DFT results

According to PBE, a sheet of In4Te3S has an enthalpy of formation of -0.36 eV per atom.